Calculated properties

At the r2SCAN level, oxygen trapped by the vanadium vacancy in divanadium nitride in P$\bar{3}$1m (O next to 5 V and 2 N) shows an energy quantum of the softest of the three localised oxygen vibrations with the host held fixed of 53 meV, an O LVM energy (middle of 3 modes, fixed host) of 65 meV and a ħω_max of the three O modes (fixed host) of 76 meV.